First-principles data

## ThLi2K2S4 (C2/m, No. 12)
PBEsol results
isotropic shear modulus μ (Hill approximation): 16.52 GPa
E_VRH: 42.55 GPa
ν_VRH: 0.288
longitudinal wave speed cL in a polycrystal: 3.962 km/s
aggregate shear-wave velocity VS: 2.161 km/s